Calculated properties

[HSE06] ordered Cs0.5Rb0.5Na2As0.75P0.25 (Fmm2): enthalpy of mixing ΔH_mix from the Pmm2 end members CsRbNa4As2 and CsRbNa4P2 = 0.335 meV/atom